Calculated properties

P diffusion along the coincidence interface of Cu(111) with bcc Ta(110), surface cell ratio 14:10, misorientation 10.2°, Ta strain ε1 = 3.1%, ε2 = -2.7%
functional: r2SCAN meta-GGA
remark: this method missed its lab check; an idealized interface
ΔE_sub of P relative to the most stable P state there: 0.00 eV
substitutional phosphorus–copper vacancy pair energy relative to the most stable phosphorus state there: 0.17 eV
P interstitial(cy) energy relative to the P ground-state configuration there: 0.12 eV